Computed values

compound & space group & system & functional & remark & defect formation energy [eV] \\
\hline
TiN & Immm & neutral Vac$_\text{N}$, +1% biaxial (110) strain, 32-atom supercell, N-rich conditions & DFT (PBEsol) & - & 2.92 \\
LaCuOSe & P4/nmm & neutral Cu$_\text{i}$, 32-atom supercell, elemental reference states & DFT (PBE) & - & 2.62 \\
Zr4S2Se3Te3 & P3m1 & neutral Se vacancy (site 3 of 3), 48-atom cell, from the pure elements & rVV10 & - & 2.28 \\
BaPtSi$_3$ & I4mm & neutral Vac$_\text{Si}$ (5-fold site), 25-atom supercell, elemental reference states & DFT (PBE) & doubtful: it includes the strain energy of another functional's geometry & 1.14 \\
In$_3$GaAl$_2$N$_6$ & P3m1 & neutral Vac$_\text{N}$ (site 2 of 6), 36-atom supercell, elemental reference states & rev-vdW-DF2 & doubtful: it includes the strain energy of another functional's geometry & 3.63 \\
ZrSeTe & P3m1 & neutral Se$_\text{Zr}$, 27-atom supercell, elemental reference states & PBE+D3(BJ) & - & 3.84 \\
MgCd$_2$O$_3$ & P-3m1 & neutral Vac$_\text{Cd}$, 24-atom supercell, elemental reference states & revTPSS & doubtful: it includes the strain energy of another functional's geometry & 4.43 \\
MgAl$_2$ & P-3m1 & neutral Mg$_\text{i}$, aluminum-rich, 24 atoms/cell & r2SCAN meta-GGA & doubtful: it includes the strain energy of another functional's geometry & 3.15 \\
Ti$_2$CN & R-3m & neutral Vac$_\text{N}$, 32-atom supercell, elemental reference states & r2SCAN meta-GGA & - & 3.15 \\
MgCdSSe & Pmm2 & neutral Mg$_\text{Cd}$, 32-atom supercell, elemental reference states & DFT (PBEsol) & - & -1.42 \\
Zr$_4$WC$_5$ & R-3m & neutral H$_\text{i}$, 30-atom supercell, elemental reference states & PET-OMat-S (machine-learned potential) & - & 0.70 \\
ThIrGa & P31m & neutral Vac$_\text{Th}$, 27-atom supercell, elemental reference states & r2SCAN+D3(BJ) & - & 4.64 \\
zinc-blende SiGe & F-43m & neutral Ge vacancy, 54-atom cell, Ge-rich & DFT (PBE) & doubtful & 2.94 \\
WMo & Cmme & neutral H$_\text{i}$, molybdenum-rich, 36 atoms/cell & PET-OMat-S (machine-learned potential) & - & 0.47 \\
WNbTe4 & - & neutral niobium on the tellurium site (next to 2 Nb and 1 W) in a sheet, 36-atom cell, chemical potentials of the pure elements & DFT (PBEsol) & - & 2.20 \\
LiNbO3-type MgSiO$_3$ & - & neutral Vac$_\text{Mg}$, 40-atom supercell, elemental reference states & DFT (PBEsol) & - & 8.25 \\
Pb$_3$Sn$_3$S$_3$Te$_2$Se & Cm & neutral Vac$_\text{S}$ (site 1 of 2), 36-atom supercell, elemental reference states & r2SCAN+rVV10 & doubtful: it includes the strain energy of another functional's geometry & 2.25 \\
GaAl$_4$P$_3$As$_2$ & Cm & neutral P$_\text{As}$ (next to 1 Al and 3 Ga), 30-atom supercell, elemental reference states & SevenNet-l3i5+D3(BJ) (machine-learned potential) & - & -0.26 \\
Au$_3$AgIn & P3m1 & neutral Vac$_\text{Au}$ (next to 2 Ag, 6 Au and 3 In), 30-atom supercell, elemental reference states & r2SCAN+rVV10 & doubtful: it includes the strain energy of another functional's geometry & 0.85 \\
InGa$_2$N$_3$ & P3m1 & neutral Ga$_\text{In}$ (site 1 of 2), 36-atom supercell, elemental reference states & DFT-LDA & doubtful: it includes the strain energy of another functional's geometry & -1.33 \\
CeAs & Fm-3m & neutral O interstitial, 32-atom cell, As-rich & MACE-MPA-0 (machine-learned potential) & - & -3.75 \\
Hf$_5$ZrC$_6$ & C2/m & neutral Vac$_\text{Hf}$ (site 1 of 3), 24-atom supercell, elemental reference states & PET-OMAD-S (machine-learned potential) & - & 9.64 \\
LiAsSe$_2$ & C2/m & neutral Li$_\text{i}$, 32-atom supercell, elemental reference states & PET-OMAD-S (machine-learned potential) & - & -1.11 \\
hcp Ru & P63/mmc & neutral B interstitial, 36-atom cell, from the pure elements & PET-OMAD-S (machine-learned potential) & - & 1.45 \\